First-principles data

Fe5O3Zr in #157 was studied in HSE06 hybrid DFT, where its computed band gap equals 0.0 eV.
GaAl2NP2 in P3m1 (-0.5% biaxial strain in the (0001) plane) was studied in r2SCAN meta-GGA (remark: without LO-TO splitting), where its maximum zone-center phonon frequency (no LO-TO splitting) equals 599 cm-1.
Within GGA-PBEsol, CaCu2S4Si in #121 (+1.6% strain applied along the [100] axis) (remark: without LO-TO splitting) is found to have a maximum zone-center phonon frequency (no LO-TO splitting) of 511 cm-1.
O12Sc5WY in #1 (+2% isotropic strain within the (001) plane) was studied in r2SCAN meta-GGA, where its computed direct gap Eg,dir equals 3.685 eV.
When unstrained MgS (Fm-3m) is measured, the density is 2.68 g/cm³ (pycnometry). MgS in #136 (-1% isotropic strain within the (110) plane) was studied in r2SCAN meta-GGA, where its lattice parameter a equals 6.810 Å, its c-axis length equals 4.019 Å, its theoretical density equals 2.009 g/cm3, its mean NN distance equals 2.416 Å, its distance from sulfur to the closest atom in its first coordination shell equals 2.411 Å and its longest S bond length in the first coordination shell equals 2.459 Å.
Within HSE06 hybrid DFT, FeLaO6Ra2 in #225 (remark: not the ground state) is found to have a maximum atom-resolved spin moment of 2.883 μB.
Within PBEsol+U, Pb5ZnSe2Te4 in P3m1 is found to have a volume of 38 A^3/atom.
Within r2SCAN meta-GGA, calcite CaCO3 in R-3c (+1.5% biaxial strain in the (10-10) plane) is found to have a relative change in the (10-10) interplanar spacing of -1.406 %.
Within SCAN+rVV10, AlNbO4 in #65 is found to have a hole effective mass mh* harmonically averaged over directions of 1.617 m₀.
LaAgCdSb2 in P3m1 was studied in GGA-PBEsol (remark: without LO-TO splitting), where its maximum zone-center phonon frequency (no LO-TO splitting) equals 149 cm-1.
Within HSE06 hybrid DFT, LaMo5 in P4/mmm is found to have a bulk elastic modulus of 155 GPa.
Within GGA-PBEsol, InS2Sc in #160 is found to have a formation energy of -1.3 eV/atom.